DFT results

* Y6AsSe5 in C2/m, nitrogen-on-selenium substitution (site 2 of 3), 1 in 15: r²SCAN+rVV10+SOC density of electronic states g(E) within roughly 0.4 eV on either side of the Fermi level 0.397 states/eV per atom
* Al5Cu2Co2Ir in C2/m, gallium-on-aluminum substitution (next to 3 Al, 3 Co, 3 Cu and 2 Ir), 1 in 15: DFT-HSE06 substitution energy E_sub 0.5 eV
* RuB2 in Pmmn, Sb substituting for Ru, 12.5% Sb: mTASK density of electronic states g(E) within roughly 0.4 eV on either side of the Fermi level 0.265 states/eV per atom
* In4CdSb4S in R3m, (11-20) facet, 4.5 Å film: DFT (LDA) ionization potential (IP) 5.1 eV
* Bi3Sb2Te2 in C2/m: DFT-r2SCAN density of electronic states g(E) within roughly 0.2 eV on either side of the Fermi level 0.283 states/eV per atom
* Y2AuZn3Ga4 in C222, Cd substituting for Ga (site 1 of 3), 1 in 12: PET-OMAD-S (machine-learned potential) substitution energy E_sub 0.4 eV
* L12 FePd3 in Pm-3m, (311) surface, 5.8 Å film: MEAM (force field) surface energy σ 2.0 J/m²
* SrRbSb in P4/nmm: DFT-HSE06 B0 16 GPa
* Sn4Se3S2 in Cm: PBEsol+D3(BJ) density of electronic states g(E) within roughly 0.4 eV on either side of the Fermi level 0.431 states/eV per atom
* Cu2CaBaSi2 in P-3m1: DFT-r2SCAN lattice parameter a 4.092 Å, c lattice constant 9.325 Å
* Hf3Sb in P1: DFT-r2SCAN density of electronic states g(E) within roughly 0.4 eV on either side of the Fermi level 0.612 states/eV per atom
* Zn2CdSe2Te in P3m1, (11-20) facet, 8.4 Å film: rev-vdW-DF2 (remark: doubtful: it includes the strain energy of another functional's geometry) surface energy σ 0.4 J/m²
* Ag4SiO4 in P42/n, (0 0 1) facet, 4.6 Å film: HSE12s conduction band minimum below the vacuum level 5.0 eV
* PdIr2Ti3 in P4/mmm, neutral iridium vacancy, 24-atom cell: DFT-r2SCAN average nearest-neighbor outward relaxation at the defect site -0.041 Å, maximum atomic displacement in the host lattice 0.196 Å
* Zn2Au5 in C2/c, (0 0 1) facet, 11.0 Å film: HSE12 density of electronic states g(E) within roughly 0.2 eV on either side of the Fermi level 0.227 states/eV per atom
* ordered PbS0.75Se0.25 in Pmmn, (1 0 0) facet, 10.5 Å film: HSE12 theoretical band-gap energy 0.6 eV
* Ir3Ru in P4/mmm, (1 1 0) facet, 9.5 Å film: mBEEF theoretical band-gap energy 0.0 eV
* imiterite (HgAg2S2) in P21/c, (0 1 0) facet, 7.9 Å film: DFT-HSE06 mean nearest-neighbor separation 2.457 Å, film thickness (nucleus to nucleus) 6.274 Å, minimum nearest-neighbour distance 2.383 Å
* ordered In0.2Ga0.8Sb in I-4, (1 0 0) facet, 9.8 Å film: HISS+SOC theoretical band-gap energy 1.2 eV
* GaNi4Sc in Cmmm: DFT-PBEsol density of electronic states g(E) within roughly 0.4 eV on either side of the Fermi level 0.688 states/eV per atom
* CsCl-type FeSi, germanium-on-silicon substitution, 1 in 16: DFT-PBEsol substitution energy E_sub 1.3 eV
* HfS2Cl2, iodine-on-chlorine substitution in a sheet, 1 in 12: DFT-HSE06 ionization potential (IP) 6.7 eV
* Al2ScP3 in P-6m2, neutral aluminum-on-scandium antisite defect, 24-atom cell, from the pure elements: LAK (remark: doubtful: it includes the strain energy of another functional's geometry) formation enthalpy 3.2 eV
* Ni2CoNaO6 in C2/m: DFT-PBEsol (remark: without LO-TO splitting) highest Γ-point phonon frequency 630 cm-1
* ordered Si0.5Ge0.5 in P-4m2, tin-on-germanium substitution (next to 2 Ge and 2 Si), 1 in 32: DFT-HSE06 substitution energy E_sub 0.5 eV
* Na2SnGeF4Br2 in Pm: rSCAN (remark: doubtful: it includes the strain energy of another functional's geometry) formation energy -2.1 eV/atom
* ordered MgIn0.75Ga0.25 in P4/mmm: DFT-HSE06 theoretical band-gap energy 0.0 eV
* Al2BaGe2 in I4/mmm, (1 0 0) facet, 4.3 Å film: DFT-HSE06 theoretical band-gap energy 0.0 eV
* pyrite-type SnO2, tellurium-on-tin substitution, 1 in 8: DFT-r2SCAN theoretical largest energy gap near the Fermi level 1.899 eV, theoretical electronic gap between occupied and empty levels 1.899 eV; vs expt.: undoped SnO2 (rutile, P42/mnm): band gap = 3.54 eV (298 K, direct)
* BaAl2Si2 in I4/mmm, neutral Si vacancy, 25-atom cell: DFT-PBEsol average nearest-neighbor outward relaxation at the defect site -0.090 Å, maximum atomic displacement in the host lattice 0.091 Å
* AuZr in P4/mmm: SCAN+rVV10 mean atomic volume 19 Å³/atom
* ZnTeMoO6 in P21212, two-dimensional crystal, 1 layer: TM (remark: doubtful: it includes the strain energy of another functional's geometry) formation energy -1.6 eV/atom